DFT results

r2SCAN+rVV10//rev-vdW-DF2 gives the reaction Co(tmeda)Cl2(g) + 3 SiH2Cl2(g) → CoSi2(s) + tmeda(g) + SiCl2(g) + 6 HCl(g) (tmeda: tetramethylethylenediamine) (remark: this method missed its lab check, putting depositions too far uphill) a ΔE_rxn (electronic) of 4.93 eV, a ΔrG at 200 °C, pi = 1 bar for every gas of 2.27 eV, a ΔrG at 300 °C, pi = 1 bar for every gas of 1.77 eV and a ΔrG at 400 °C, pi = 1 bar for every gas of 1.27 eV.

rev-vdW-DF2 predicts that the reaction [RuCl2(CO)3]2(g) + 13 SiH2Cl2(g) → Ru2Si3(s) + 10 SiHCl3(g) + 6 CO(g) + 8 H2(g) (remark: this method missed its lab check, putting depositions too far uphill) has a ΔE_rxn (electronic) of -0.79 eV, a ΔrG at 200 °C, pi = 1 bar for every gas of -7.03 eV, a ΔrG at 300 °C, pi = 1 bar for every gas of -8.18 eV and a ΔrG at 400 °C, pi = 1 bar for every gas of -9.34 eV.

r2SCAN+rVV10//rev-vdW-DF2 predicts that the reaction MoCp(CO)2(NO)(g) → Mo(s) + 3/2 C2H2(g) + HCN(g) + 3 CO(g) + 1/2 H2(g) (remark: this method missed its lab check, putting depositions too far uphill) has a ΔE_rxn (electronic) of 6.72 eV, a ΔrG at 200 °C, pi = 1 bar for every gas of 2.59 eV, a ΔrG at 300 °C, pi = 1 bar for every gas of 1.83 eV and a ΔrG at 400 °C, pi = 1 bar for every gas of 1.06 eV.

RPBE//rev-vdW-DF2 gives the reaction TiCpCl3(g) + 15/2 [AlH(CH3)2]2(g) → Al3Ti(s) + AlCp(g) + 10 Al(CH3)3(g) + AlCl3(g) + 15/2 H2(g) (remark: this method missed its lab check, putting depositions too far uphill) a ΔE_rxn (electronic) of 4.69 eV, a ΔrG at 200 °C, pi = 1 bar for every gas of -3.31 eV, a ΔrG at 300 °C, pi = 1 bar for every gas of -4.83 eV and a ΔrG at 400 °C, pi = 1 bar for every gas of -6.35 eV.